DFT results

Ru(acac)3 adsorbed on Ru(0001) precovered with 3.8 NH per nm², 1.59 nm² cell, acac: acetylacetonate
functional: rev-vdW-DF2
net Bader charge on the adsorbate: -1.26 e
work function change on adsorption: -0.78 eV
highest harmonic wavenumber of the adsorbate: 3105 cm-1

Ta (Im-3m), free-standing 0.98 nm diameter [111] nanowire, 12 atoms per repeat, 300 K, current along the wire
functional: RPBE on rescaled r²SCAN geometries
remark: not checked against measurements; functionals differ widely on its moments
ballistic conductance (Fermi level shifted by -0.2 eV): 9.24 G₀
ballistic conductance (Fermi level shifted by -0.1 eV): 11.3 G₀
ballistic conductance (Fermi level shifted by +0.1 eV): 10.1 G₀
ballistic conductance (Fermi level shifted by +0.2 eV): 9.58 G₀

InMe3 adsorbed on a free monolayer of MoS2, with one top S in 16 missing, 0.72 intact molecules per nm²
functional: RPBE-D3//r²SCAN+rVV10
remark: not checked against measurements
adsorption energy (negative if bound): -0.69 eV

gaseous MoF⁻, quintet, anion of: molybdenum monofluoride
functional: PBE0-D3(BJ)//ωB97X-D3(BJ)
remark: a ground state's spin is unsure
electronic energy of the septet relative to the quintet: -0.01 eV